Simulation summary

trigonal C6 Nb1 Ta5 (space group #164), neutral Ta_Nb center, relative to the pure elements, supercell of 48 atoms; MACE-MPA-0 (machine-learned potential); formation energy -0.2 eV
K1 P1 Zn1, (11-20) thin film, ca. 8 Å thick; N12-SX; computed band gap 2.3 eV
trigonal Cd2 O1 S1 (space group #156); r²SCAN+D4; computed gap between filled and empty levels 0.000 eV
hexagonal Se1 Te1 Tl1 Y1 (space group #187), (11-20) facet, 10.5 Å slab; PBEsol; surface energy 0.5 J/m2
monoclinic Ga4 In2 Se3 Te3 (space group #8); r²SCAN+D3(BJ); computed band gap 1.2 eV
trigonal Cu1 In3 La3 Pd2 (space group #157), neutral Cu_In center, 27 atoms/cell; r2SCAN; density of states within about 0.4 eV of the Fermi level 0.586 states/eV per atom
orthorhombic Co3 Ni1 (space group #59), (001) facet, 12.8 Å slab; optB88-vdW; work function 4.6 eV
cubic Co2 Mn1 Ta1 (space group #225); r2SCAN; magnetic moment 1.5 μB/atom